Simulation summary

At the ωB97M-V/SMD//B3LYP-D4 level, the first transition state in the aqueous cleavage of the Si-B bond of Si(OH)3-BH3⁻ (a cluster model of boron-doped silicon) by water (3 further explicit waters, in pure water, direct path with no adduct; at this point: 2 H transfers) shows a Si-B Wiberg bond order (bond to the leaving group) of 0.86, an intrinsic atomic orbital charge on the central Si of 1.67 e and an intrinsic atomic orbital charge on the leaving B of -0.68 e. According to ωB97M-V/SMD//B3LYP-D4, the first transition state in the aqueous cleavage of the Si-B bond of Si(OH)3-BH3⁻ (a cluster model of boron-doped silicon) by HF2⁻ (3 further explicit waters, etchant at 1 mol/L, direct path with no adduct; at this point: H transfer) (remark: continuum solvation is poor at so high a charge) has a Si-B Wiberg bond order (bond to the leaving group) of 0.86, an intrinsic atomic orbital charge on the central Si of 1.67 e and an intrinsic atomic orbital charge on the leaving B of -0.69 e. According to ωB97M-V/SMD//B3LYP-D4, the first intermediate in the aqueous cleavage of the Si-B bond of Si(OH)3-BH3⁻ (a cluster model of boron-doped silicon) by water (3 further explicit waters, in pure water, direct path with no adduct; at this point: with the bond whole) has a Si-B Wiberg bond order (bond to the leaving group) of 0.36, an intrinsic atomic orbital charge on the central Si of 1.85 e and an intrinsic atomic orbital charge on the leaving B of -0.38 e.